| Formula | Case | Theory | Remark | Result |
|---|---|---|---|---|
| α-cristobalite SiO2(101) surface with 4.9 single silanol groups per nm² | Hf atom (in Cl3HfMgO; bonded to O and 3 Cl) of the adsorbed product of the step Mg-O-H* + HfCl4 → Mg-O-HfCl3* + HCl (earlier: MgCp2 binds at O-H and loses Cp as CpH, then H2O replaces the grafted group's Cp with OH, releasing CpH), surface coverage 0.61 nm⁻² | HSE06 ΔSCF on r2SCAN+rVV10 geometries | not checked against measurements; the product may have lower forms; less sure for a transition metal in a compound | XPS chemical shift of Hf 4f7/2 vs. Hf bonded to 4 Cl in HfCl4(g) -1.71 eV |
| hydroxylated monoclinic HfO2 (-111) facet with 2.3 terminal OH and 2.3 μ-OH groups per nm² | surface Hf atom (bonded to 6 O, and to F of the adsorbate; 1.9 Å below the adsorbate-free surface's top heavy atom) beside intact adsorbed hexafluoroacetylacetone (enol), surface coverage 0.76 nm⁻² | r2SCAN ΔSCF on r2SCAN+rVV10 geometries | its lab check passed, but had no case like this; at best metastable, as a reacted form is lower; a bond of the surface opens; less sure for a transition metal in a compound | Hf 4f7/2 core-level shift with respect to the substrate line 0.22 eV; initial-state contribution to the substrate-referenced hafnium 4f7/2 binding-energy shift 0.15 eV; Hf 4f7/2 core-level shift from the substrate line (final-state part only) 0.07 eV |